First-principles data

| Formula | Space group | Case | Theory | Remark | Result |
|---|---|---|---|---|---|
| Ta3Pd | Pm-3n | - | DFT (r2SCAN) | without LO-TO splitting | highest zone-center phonon frequency 252 cm-1 |
| orthorhombic beryllium mercury telluride BeHg2Te3 | Cmc2_1, no. 36 | - | TASK | - | calculated smallest direct gap 1.243 eV |
| NdOs2Al2B | P4/mmm | - | PET-OMat-S (machine-learned potential) | - | elastic constant C44 71.51 GPa; Poisson's ratio (Hill average) 0.231; longitudinal speed of sound in a polycrystal 5.328 km/s; transverse speed of sound in a polycrystal 3.150 km/s; elastic Debye temperature 406.9 K |
| Mg2CaBN3 | P63/mmc | -0.5% biaxial strain in the (0001) plane | LAK | - | energy relative to the unstrained cell 0.457 meV/atom; mean in-plane stress, positive in tension -0.944 GPa |
| BeCu2BrCl3 | Cm | -2.4% biaxial strain in the (010) plane | hybrid DFT (HSE06) | without LO-TO splitting | highest zone-center phonon frequency 556 cm-1 |
| monoclinic lanthanum yttrium thallium sulfide LaYTl2S4 | P2/m, no. 10 | +2.4% biaxial strain in the (001) plane, other dimensions held | DFT (r2SCAN) | - | energy relative to the unstrained cell 10.88 meV/atom; mean in-plane stress, positive in tension 2.496 GPa |
| tetragonal Al3As2P | I-4m2, no. 119 | +0.8% biaxial strain in the (110) plane | PBEsol0 | - | calculated smallest direct gap 3.168 eV |
| monoclinic Bi3Cd3Ga3S2Se | Cm, no. 8 | - | DFT (r2SCAN) | - | volume 29.2 Å³/atom |
| tetragonal intermetallic CaZn2Al2 | P4/nmm, no. 129 | - | DFT (r2SCAN) | doubtful | density of states within about 0.2 eV of the Fermi level 0.307 states/eV per atom |
| tetragonal barium nickel tin oxide BaNi2Sn2O7 | I4/mmm, no. 139 | - | DFT (PBEsol) | not the ground state | volume 12.1 Å³/atom |
| trigonal BiMg2SbSr | P3m1, no. 156 | - | TM | - | volume 30.5 Å³/atom |
| BaSrAlNbO6 | F-43m | - | DFT (PBEsol) | doubtful: two programs disagree under PBEsol | mean lattice thermal conductivity at 300 K 7.004 W/(m K); mean lattice thermal conductivity at 300 K with a single isotope of each element 7.019 W/(m K) |